r²SCAN gives monoclinic Zn4MnS5 in Cm, #8 a volume of 20.0 Å³ per atom.
r²SCAN predicts that monoclinic PtO(PO4) in C2/c, #15 has an elastic constant (C46) of -6.8 GPa.
r²SCAN+U+rVV10 predicts that CsKFe2Br8 in P-1 has an energy above hull of 36 meV/atom and a density of 3.45 g/cm³.
r²SCAN gives orthorhombic SrPt2Sn4 in Pnma, #62 a states at Fermi level with spin-orbit coupling of 0.45 per eV per atom.
r²SCAN predicts that rhombohedral Ca3Au8Bi in R3m, #160 has a states at the Fermi level of 0.34 per eV per atom.
r²SCAN predicts that orthorhombic CsPaOsO6 in Imma, #74 has an electrons per atom (filled shells, Os 5d) of 5.0, a band centre from the Fermi level (filled shells, Os 5d) of -5.37 eV, an electrons per atom (filled shells, O 2p) of 4.7 and a band centre from the Fermi level (filled shells, O 2p) of -3.62 eV.
r²SCAN+rVV10 predicts that C4H8BrNO2 in P212121 has a field gradient Vzz (N) of 2.33 ×10²¹ V/m², a field gradient's asymmetry (N) of 0.15, a quadrupole coupling size (N) of 1.15 MHz, a highest NQR line (N) of 0.905 MHz, a field gradient Vzz (Br) of -5.45 ×10²¹ V/m² and a field gradient's asymmetry (Br) of 0.81.
r²SCAN predicts that monoclinic SrBiO3 in C2/m, #12 has an elastic constant (C11) of 198 GPa, an elastic constant (C12) of 63.7 GPa, an elastic constant (C13) of 100 GPa, an elastic constant (C22) of 190 GPa, an elastic constant (C23) of 94.8 GPa and an elastic constant (C33) of 201 GPa.